- AlInCu2Se2S2 (C2, monoclinic): DFT-r2SCAN largest linear electro-optic coefficient 3.18 pm/V, maximum electro-optic figure of merit n³r 67.9 pm/V, largest n³r divided by the dielectric constant along the field 6.63 pm/V
- ε-VO(PO4) (Cc): DFT-r2SCAN largest linear electro-optic coefficient 10.6 pm/V, maximum electro-optic figure of merit n³r 88.8 pm/V, largest n³r divided by the dielectric constant along the field 7.67 pm/V
- MoWBa2O8 (I-4, tetragonal): DFT-r2SCAN largest linear electro-optic coefficient 0.09 pm/V, maximum electro-optic figure of merit n³r 0.55 pm/V, largest n³r divided by the dielectric constant along the field 0.07 pm/V
- SrCu2GeS4 (P3221): DFT-r2SCAN largest linear electro-optic coefficient 0.43 pm/V, maximum electro-optic figure of merit n³r 7.92 pm/V, largest n³r divided by the dielectric constant along the field 0.72 pm/V
- Mg2Si5N8 (Cc): DFT-r2SCAN largest linear electro-optic coefficient 0.45 pm/V, maximum electro-optic figure of merit n³r 3.51 pm/V, largest n³r divided by the dielectric constant along the field 0.30 pm/V
- lanthanum orthotellurate (P2_12_12_1, orthorhombic): DFT-r2SCAN largest linear electro-optic coefficient 0.94 pm/V, maximum electro-optic figure of merit n³r 7.06 pm/V, largest n³r divided by the dielectric constant along the field 0.51 pm/V
- Bi2PdFeZr2 (I-42d, tetragonal): DFT-r2SCAN largest linear electro-optic coefficient 1.28 pm/V, maximum electro-optic figure of merit n³r 120 pm/V, largest n³r divided by the dielectric constant along the field 3.32 pm/V
- β-barium metaborate: DFT-r2SCAN largest linear electro-optic coefficient 2.98 pm/V, maximum electro-optic figure of merit n³r 14.1 pm/V, largest n³r divided by the dielectric constant along the field 1.95 pm/V
- Cs2Te3 (Cmc2_1, orthorhombic): r²SCAN and r²SCAN+rVV10 largest linear electro-optic coefficient 59.9 pm/V, maximum electro-optic figure of merit n³r 1649 pm/V, largest n³r divided by the dielectric constant along the field 135 pm/V
- SnIn2CaO6 (R3, rhombohedral): DFT-r2SCAN largest linear electro-optic coefficient 0.74 pm/V, maximum electro-optic figure of merit n³r 6.06 pm/V, largest n³r divided by the dielectric constant along the field 0.53 pm/V
- 3R-molybdenum(IV) selenide: r²SCAN and r²SCAN+rVV10 largest linear electro-optic coefficient 1.70 pm/V, maximum electro-optic figure of merit n³r 30.6 pm/V, largest n³r divided by the dielectric constant along the field 4.42 pm/V
- GaSrSbO (P6_3mc, hexagonal): DFT-r2SCAN largest linear electro-optic coefficient 1.79 pm/V, maximum electro-optic figure of merit n³r 33.9 pm/V, largest n³r divided by the dielectric constant along the field 2.56 pm/V